According to RPBE-D3//r2SCAN+rVV10, NH2 adsorbed on β-Si3N4(0001) with 6.0 OH and 6.0 NH per nm² (coverage 0.67 per nm², intact) (remark: not checked against measurements; the surface is metastable, as it has a lower form) has an adsorption energy (negative if bound) of -0.51 eV.
At the RPBE-D3//r2SCAN+rVV10 level, aniline adsorbed on Si(111), with one Cl on each top Si atom (coverage 0.87 per nm², intact) (remark: not checked against measurements) shows an adsorption energy (negative if bound) of -0.37 eV.
According to r2SCAN+rVV10, HfI4 adsorbed on amorphous SiO2 with 4.1 OH per nm² (coverage 0.69 per nm², intact) (remark: this method missed its lab check; one small patch, and a learned potential made the glass; the surface is metastable, as it has a lower form) has an adsorption energy (negative if bound) of -1.36 eV.
At the RPA+rSE@PBEsol//r2SCAN+rVV10 level, adsorbed AlCl3 on a fluorinated α-Al2O3 (0001) surface carrying 15.3 bridging F atoms per nm² (coverage 0.73 per nm², intact) (remark: not checked against measurements; counts from the monomer, though the vapour can be largely dimers) shows an adsorption energy (negative if bound) of -0.33 eV.
According to r2SCAN+rVV10, MeCHO adsorbed on bare β-Mo2N(001) (coverage 0.69 per nm², intact) (remark: this method missed its lab check; the surface is metastable, as it has a lower form) has an adsorption energy (negative if bound) of -2.23 eV.
According to HSE06-D3//r2SCAN+rVV10, iPrOH adsorbed on fluorinated monoclinic HfO2(-111), with 18.3 F per nm² (coverage 0.76 per nm², intact) (remark: not checked against measurements; the surface is metastable, as it has a lower form; a bond of the surface opens) has an adsorption energy (negative if bound) of -1.53 eV.
According to vdW-DF2, GeMe4 adsorbed on bare Cu(111) (coverage 1.14 per nm², intact) (remark: the same calculation in r2SCAN+rVV10 missed its lab check) has an adsorption energy (negative if bound) of -0.36 eV.
According to optB88-vdW//rev-vdW-DF2, MoCl5 on Mo(110) (remark: the same calculation in rev-vdW-DF2 missed its lab check; some starts fell apart, so it may be short-lived) has an adsorption energy E_ads (negative = bound) of -6.17 eV and a formation energy (reference species: Mo(s), HCl(g), H2(g)) of -7.20 eV.
According to r2SCAN+rVV10//rev-vdW-DF2, SiH2I2 on the Co/Si-terminated (100) surface of CoSi (remark: the same calculation in rev-vdW-DF2 missed its lab check; an adsorbate has partly split; some starts fell apart, so it may be short-lived; the slab's lower magnetic state isn't used) has an adsorption energy E_ads (negative = bound) of -2.73 eV and a ΔEf (vs. HI(g), SiH4(g), H2(g)) of -4.14 eV.
At the HSE06-D3//r2SCAN+rVV10 level, pyrrole adsorbed on hydroxylated monoclinic ZrO2(-111), with 4.5 bridging OH per nm² (coverage 0.75 per nm², intact) (remark: not checked against measurements) shows an adsorption energy (negative if bound) of -1.08 eV.
According to rev-vdW-DF2, O3 adsorbed on Rh(111) precovered with 1.9 (EtCp) per nm² (1.57 nm² cell) (remark: this method missed its lab check on clean surfaces; includes a transfer of charge that depends on the cell, and is probably overstated; an adsorbed state may be short-lived; only a state on top of the layer, and a chemisorbed one may have been missed; it may split as it lands) has an adsorption energy E_ads (negative = bound) of -0.87 eV.
At the vdW-DF2 level, PhSH adsorbed on bare W(110) (coverage 0.88 per nm², intact) (remark: the same calculation in r2SCAN+rVV10 missed its lab check; at best metastable, as a reacted form is lower in r2SCAN+rVV10) shows an adsorption energy (negative if bound) of -1.01 eV.
According to rev-vdW-DF2, SiMe2(NMe2)2 adsorbed on bare TiN(100) (coverage 0.86 per nm², intact) (remark: the same calculation in r2SCAN+rVV10 missed its lab check) has an adsorption energy (negative if bound) of -1.18 eV.
According to rev-vdW-DF2, Co2(CO)8 adsorbed on bare CoSi2(111), ending in a Si-Co-Si trilayer (coverage 0.91 per nm², intact) (remark: not checked against measurements; at best metastable, as a reacted form is lower in r2SCAN+rVV10) has an adsorption energy (negative if bound) of -0.84 eV.
According to RPBE//rev-vdW-DF2, CH3CH2CH3 on Ru(10-15) (remark: the same calculation in rev-vdW-DF2 missed its lab check) has an adsorption energy E_ads (negative = bound) of 0.15 eV and a reaction energy of formation from gaseous CH4 and gaseous H2 of 1.75 eV.
According to HSE06-D3//r2SCAN+rVV10, CF2 adsorbed on a free monolayer of MoS2, with one top S in 16 missing (coverage 0.72 per nm², intact) (remark: not checked against measurements) has an adsorption energy (negative if bound) of -1.80 eV.
According to rev-vdW-DF2, HI(ads) on Si-terminated t-MoSi2(112) (O precoverage = 14.5 nm⁻²) (1.24 nm² cell) (remark: this method missed its lab check on clean surfaces; the surface itself rearranges; the layer has a lower arrangement that the search missed; may include a further rebuilding of the surface) has an adsorption energy E_ads (negative = bound) of -0.67 eV.
At the RPBE//rev-vdW-DF2 level, CH3CH2CH2CH3 adsorbed on Si-terminated tetragonal WSi2(112) (remark: the same calculation in rev-vdW-DF2 missed its lab check) shows an adsorption energy E_ads (negative = bound) of 0.20 eV and a reaction energy of formation from gaseous CH4 and gaseous H2 of 2.58 eV.
At the RPA+rSE@PBEsol//r2SCAN+rVV10 level, AlCl3 on a Ge(100)-(2×1) slab whose dimer atoms each carry one H (coverage 0.78 per nm², intact) (remark: not checked against measurements; counts from the monomer, though the vapour can be largely dimers) shows an adsorption energy (negative if bound) of -0.90 eV.
At the RPBE//rev-vdW-DF2 level, Ir(MeCp)(chd) adsorbed on Ir(111) precovered with 5.6 NH per nm² (1.61 nm² cell, chd: 1,3-cyclohexadiene) (remark: the same calculation in rev-vdW-DF2 missed its lab check on clean surfaces; the layer has a lower arrangement that the search missed; the search may have missed a lower arrangement of the layer) shows an adsorption energy E_ads (negative = bound) of 0.34 eV.
At the RPBE//rev-vdW-DF2 level, cyclic C(CH3)CH2CH2CH2CH adsorbed on the Pt(111) surface (remark: the same calculation in rev-vdW-DF2 missed its lab check) shows an adsorption energy E_ads (negative = bound) of -0.01 eV and a reaction energy of formation from gaseous CH4 and gaseous H2 of 5.96 eV.